Computed values

crystal	space group	case	method	result
NiCuSb<sub>2</sub>	P-3m1	+1% biaxial strain in the (11-20) plane	PBEsol+DMFT	largest long-lived d-shell local moment in the paramagnetic state 0.052 Bohr magnetons; instantaneous d-shell moment (maximum over sites) 0.960 Bohr magnetons; quasiparticle mass enhancement factor m*/m<sub>b</sub> 1.097
Nb<sub>3</sub>AlC	Pm-3m	-	PBEsol+DMFT	largest long-lived d-shell local moment in the paramagnetic state 0.202 Bohr magnetons; instantaneous d-shell moment (maximum over sites) 1.732 Bohr magnetons; quasiparticle mass enhancement factor m*/m<sub>b</sub> 1.140
CoGa<sub>2</sub>Se<sub>4</sub>	I-42m	+0.75% biaxial strain in the (001) plane	PBEsol+DMFT	largest long-lived d-shell local moment in the paramagnetic state 2.833 Bohr magnetons; instantaneous d-shell moment (maximum over sites) 2.873 Bohr magnetons
TiSn<sub>2</sub>O<sub>6</sub>	P-31m	-	PBEsol+DMFT	largest long-lived d-shell local moment in the paramagnetic state 0.021 Bohr magnetons; instantaneous d-shell moment (maximum over sites) 1.132 Bohr magnetons
MnCo4InGa2	Pmmm	-	PBEsol+DMFT	largest long-lived d-shell local moment in the paramagnetic state 3.284 Bohr magnetons; instantaneous d-shell moment (maximum over sites) 3.497 Bohr magnetons
MoCd4	Im-3m	on the lattice of MoIn4	PBEsol+DMFT	largest long-lived d-shell local moment in the paramagnetic state 2.011 Bohr magnetons; instantaneous d-shell moment (maximum over sites) 2.503 Bohr magnetons
Sc<sub>3</sub>RhGa<sub>2</sub>	P4/mmm	-	PBEsol+DMFT	largest long-lived d-shell local moment in the paramagnetic state 0.067 Bohr magnetons; instantaneous d-shell moment (maximum over sites) 1.218 Bohr magnetons; quasiparticle mass enhancement factor m*/m<sub>b</sub> 1.035
CuFeSb	P4/nmm	-	PBEsol+DMFT	largest long-lived d-shell local moment in the paramagnetic state 1.902 Bohr magnetons; instantaneous d-shell moment (maximum over sites) 2.364 Bohr magnetons; quasiparticle mass enhancement factor m*/m<sub>b</sub> 4.657
TiMnRhGe	F-43m	-0.8% biaxial strain in the (001) plane	PBEsol+DMFT	largest long-lived d-shell local moment in the paramagnetic state 0.084 Bohr magnetons; instantaneous d-shell moment (maximum over sites) 1.793 Bohr magnetons
Pd<sub>2</sub>CoNi	C2/m	-	PBEsol+DMFT	largest long-lived d-shell local moment in the paramagnetic state 1.885 Bohr magnetons; instantaneous d-shell moment (maximum over sites) 1.982 Bohr magnetons
Ti<sub>2</sub>VAu	P4/mmm	-	PBEsol+DMFT	largest long-lived d-shell local moment in the paramagnetic state 0.491 Bohr magnetons; instantaneous d-shell moment (maximum over sites) 1.971 Bohr magnetons; quasiparticle mass enhancement factor m*/m<sub>b</sub> 1.304
NiZnSi	P4<sub>2</sub>/mmc	-	PBEsol+DMFT	largest long-lived d-shell local moment in the paramagnetic state 0.028 Bohr magnetons; instantaneous d-shell moment (maximum over sites) 0.928 Bohr magnetons; quasiparticle mass enhancement factor m*/m<sub>b</sub> 1.094
Hf2TiSe6	P-3m1	on the lattice of Hf2TiS6	PBEsol+DMFT	largest long-lived d-shell local moment in the paramagnetic state 0.000 Bohr magnetons; instantaneous d-shell moment (maximum over sites) 1.416 Bohr magnetons; quasiparticle mass enhancement factor m*/m<sub>b</sub> 1.026
V<sub>2</sub>PdCuS<sub>4</sub>	P-3m1	-	PBEsol+DMFT	largest long-lived d-shell local moment in the paramagnetic state 0.215 Bohr magnetons; instantaneous d-shell moment (maximum over sites) 1.817 Bohr magnetons; quasiparticle mass enhancement factor m*/m<sub>b</sub> 1.329
ZrRhCo<sub>4</sub>	F-43m	-	PBEsol+DMFT	largest long-lived d-shell local moment in the paramagnetic state 0.702 Bohr magnetons; instantaneous d-shell moment (maximum over sites) 1.577 Bohr magnetons; quasiparticle mass enhancement factor m*/m<sub>b</sub> 1.993
hexagonal Fe<sub>3</sub>Sn	-	-0.5% uniaxial strain along [1-100]	PBEsol+DMFT	largest long-lived d-shell local moment in the paramagnetic state 1.913 Bohr magnetons; instantaneous d-shell moment (maximum over sites) 2.392 Bohr magnetons
LaYMn<sub>2</sub>Co<sub>2</sub>As<sub>4</sub>	C222	on the lattice of LaYMn2Co2P4	PBEsol+DMFT	largest long-lived d-shell local moment in the paramagnetic state 0.386 Bohr magnetons; instantaneous d-shell moment (maximum over sites) 1.922 Bohr magnetons; quasiparticle mass enhancement factor m*/m<sub>b</sub> 1.328
MnGa<sub>4</sub>	Im-3m	at 8 GPa	PBEsol+DMFT	largest long-lived d-shell local moment in the paramagnetic state 0.566 Bohr magnetons; instantaneous d-shell moment (maximum over sites) 1.936 Bohr magnetons; quasiparticle mass enhancement factor m*/m<sub>b</sub> 1.596
TiWSTe<sub>3</sub>	Cm	-	PBEsol+DMFT	largest long-lived d-shell local moment in the paramagnetic state 0.131 Bohr magnetons; instantaneous d-shell moment (maximum over sites) 1.511 Bohr magnetons
VS<sub>2</sub>	R-3m	-	PBEsol+DMFT	largest long-lived d-shell local moment in the paramagnetic state 0.451 Bohr magnetons; instantaneous d-shell moment (maximum over sites) 1.833 Bohr magnetons; quasiparticle mass enhancement factor m*/m<sub>b</sub> 1.448
Ti<sub>2</sub>GeSi<sub>2</sub>	Immm	-	PBEsol+DMFT	largest long-lived d-shell local moment in the paramagnetic state 0.081 Bohr magnetons; instantaneous d-shell moment (maximum over sites) 1.636 Bohr magnetons; quasiparticle mass enhancement factor m*/m<sub>b</sub> 1.142
TiSnTe4	P3m1	-	PBEsol+DMFT	largest long-lived d-shell local moment in the paramagnetic state 0.127 Bohr magnetons; instantaneous d-shell moment (maximum over sites) 1.514 Bohr magnetons; quasiparticle mass enhancement factor m*/m<sub>b</sub> 1.057
Sc<sub>2</sub>TiMnAu<sub>8</sub>	I4/mmm	-	PBEsol+DMFT	largest long-lived d-shell local moment in the paramagnetic state 3.972 Bohr magnetons; instantaneous d-shell moment (maximum over sites) 4.052 Bohr magnetons
Rb<sub>2</sub>MnCl<sub>4</sub>	I4/mmm	-	PBEsol+DMFT	largest long-lived d-shell local moment in the paramagnetic state 4.862 Bohr magnetons; instantaneous d-shell moment (maximum over sites) 4.875 Bohr magnetons